HF/a-HfO2 (coverage 5.0 nm⁻², clean starting surface), reaction HF(g) → HF(surface, split or whole), 1.20 nm² cell | HSE06//r2SCAN+rVV10 (remark: not checked against measurements; a rebuilt layer, which a real surface needn't reach; one patch of a glass that a learned potential made) | mean reaction energy between zero coverage and this coverage -1.64 eV | ΔE_r averaged over the coverage interval starting at 2.5 nm⁻² and ending at this coverage -1.31 eV